Computed values

| Crystal | Symmetry | Functional | Result |
|---|---|---|---|
| Pt2Pd3Rh | #123 | r2SCAN meta-GGA | magnitude of m_s(Rh) with SOC 1.18 μ_B; magnitude of m_s(Pt) with SOC 0.17 μ_B; total m_s (with SOC) 2.42 μB per formula unit |
| NpI3Cl | #63 | HSE06 hybrid DFT | calculated band-gap energy 1.94 eV |